Calculated properties

According to DFT (r2SCAN), rhombohedral NaPaN2 in R-3m, no. 166 has a formation enthalpy of -1.45 eV per atom.

According to dielectric-dependent PBE0, GaN covered by a-Ta2Ti2O9 (remark: a learned potential made the glass) has a theoretical insulator band gap of 5.15 eV.

According to r2SCAN+rVV10, a film of rhombohedral PtCoO2 (0001) on monoclinic V2O5 (001) (remark: this method failed a lab check: work of separation) has an interface separation energy of 1.44 J m⁻².

According to r2SCAN+rVV10, a film of trigonal GaAsO4 (01-12) on trigonal GeO2 (10-11) has a minimum distance across the interface d_min of 1.78 angstrom.

According to r2SCAN+rVV10 with HSE06 band edges, Fm-3m HoTe(100) on Pm-3m BaSnO3(100) (remark: this method failed a lab check: a barrier's change between two metals on one substrate; 4f levels left out) has a φBn of 0.396 eV and a φBp of 2.19 eV.

At the r2SCAN+rVV10 level, a film of cubic CuAu3 (111) on hexagonal WSe2 (0001) (remark: this method failed a lab check: work of separation) shows an interface separation energy of 0.684 J m⁻².

At the r2SCAN+rVV10 level, a film of trigonal SnS2 (0001) on trigonal Ge2Sb2Te5 (0001) shows an interface separation energy of 0.238 J m⁻², a minimum distance across the interface d_min of 3.57 angstrom and an interface dipole potential of 0.581 eV.

At the r2SCAN+rVV10 level, hexagonal Ba5As3Br in P63/mcm, no. 193 shows a formation enthalpy of -1.57 eV per atom.

At the HSE06+SOC level, ZnxCd1−xSe (x = 0.1875)/Zn0.125Cd0.1875Mg0.6875Se (substrate: Zn0.125Cd0.875Se(001)) shows an Ec(Zn0.125Cd0.1875Mg0.6875Se) - Ec(Zn0.1875Cd0.8125Se) of 0.815 eV, an Ev(Zn0.1875Cd0.8125Se) - Ev(Zn0.125Cd0.1875Mg0.6875Se) of 0.446 eV, a theoretical band gap Eg of Zn0.1875Cd0.8125Se of 1.48 eV and a theoretical band gap Eg of Zn0.125Cd0.1875Mg0.6875Se of 2.74 eV.

At the r2SCAN+rVV10 with HSE06 band edges level, cubic Li2O (111) deposited on hexagonal GaN (0001)A shows an Ev(Li2O) - Ev(GaN) of -1.28 eV and an Ec(Li2O) - Ec(GaN) of 2.19 eV.

At the r2SCAN+rVV10 level, Fm-3m Ar(100) on Pca21 HfO2(100) shows an interface separation energy of 0.205 J m⁻², a minimum distance across the interface d_min of 3.42 angstrom and an interface dipole potential of -0.424 eV.

At the r2SCAN+rVV10 level, Fm-3m Cu(110) on P3121 GeO2(10-11) shows a minimum distance across the interface d_min of 2.02 angstrom and an interface dipole potential of -0.868 eV.